We ran TASK on a missing O atom near the interface of SiO2 on a relaxed Si0.25Ge0.75(001) substrate (layer: amorphous SiO2, distance from interface 1: 1.5 Å, bonded atoms: 2 Si) (remark: one site in one model; shallow levels aren't counted) and found that its stable charge across the gap of Si0.25Ge0.75 is 0.00 e.